Computed values

## gaseous TiCl2(NH3), name: amminedichlorotitanium
PBE0-D3(BJ)//ωB97X-D3(BJ) results
remark: the singlet is spin-contaminated, so the true gap is probably about twice this
S–T gap E_singlet − E_triplet (without ZPVE): 0.38 eV